DFT results

r2SCAN meta-GGA predicts that PuRuB2 [Pnma, orthorhombic] has a n(Pu 6d) per atom summed over filled states of 2.4, an occupied Pu 6d band centre relative to EF of -3.42 eV, a n(Pu 5f) per atom summed over filled states of 5.1, an occupied Pu 5f band centre relative to EF of -1.47 eV, a n(Ru 4d) per atom summed over filled states of 7.0 and an occupied Ru 4d band centre relative to EF of -2.84 eV.